| compound | system | method | remark | result |
|---|---|---|---|---|
| substitutional Si_Hf in a W(110)/m-HfO2(010)/W(110) stack with 5.6 excess O atoms per nm² | 2.0 Å from the electrode's outer plane at interface 1, at a site bonded to 6 O, 9.4×10¹³ per cm² | LAK | one site in one model; includes another atom's leaving its site; includes a wider rearrangement of the stack; another form of the defect shifts it differently; only its sign was checked against measurements | shift of the electron barrier (positive if the effective work function rises) 0.30 eV |
| cyclo[CH2CH2CH2CH2CH2] adsorbed on Al-terminated γ-TiAl(110) | - | r²SCAN+rVV10//rev-vdW-DF2 | the same calculation in rev-vdW-DF2 missed its lab check on binding energies; the slab's lower magnetic state isn't used | harmonic free energy of adsorption at 10 Pa (200 °C) 0.78 eV; harmonic free energy of adsorption at 10 Pa (300 °C) 1.00 eV; harmonic free energy of adsorption at 10 Pa (400 °C) 1.22 eV |
| Si(110) surface with its remaining dangling bonds terminated by H | reaction Ga(C2H5)3(g) → Ga(C2H5)2* + C2H5* (dissociative adsorption) at two bonded surface atoms (bare Si and bare Si), lateral cell area of 1.25 nm² | HSE06-D3(BJ)//r²SCAN+rVV10 with a ωB97M-V cluster correction | not checked against measurements | adsorption energy before reaction (negative if bound) -0.92 eV; reaction energy (from the separated reactants to the product) -3.21 eV |
| antipolar orthorhombic HfO2 (space group Pbca) in which gadolinium and titanium substitute for 12.5% and 6.25% of the cations, respectively, and 3.12% of the oxygen sites are left empty to compensate | zero stress, one Hf26Gd4Ti2O62 special quasirandom structure (SQS) | DFT-LDA | not checked against measurements | shortest edge of the pseudocubic cell 4.990 Å; middle edge of the pseudocubic cell 5.066 Å; longest edge of the pseudocubic cell 5.171 Å |